Formula & System & Functional & Remark & Quadrupole coupling C_Q of ⁷¹Ga [MHz] \\
\hline
low-density a-InGaZnO4 (ρ = 5.24 g/cm³) & Ga atom (bonded to 4 O; 3.56 Å from the defect) at an O vacancy (charge +2; the missing O was bonded to 1 In and 3 Zn; nearest metals In at 2.2 Å, Zn at 2.3 Å, Zn at 2.4 Å, Zn at 2.5 Å and Ga at 3.6 Å) & HSE06 on r²SCAN geometries & such values missed their lab check; a learned potential made the glass; includes a lasting rearrangement of the glass & 17.6 \\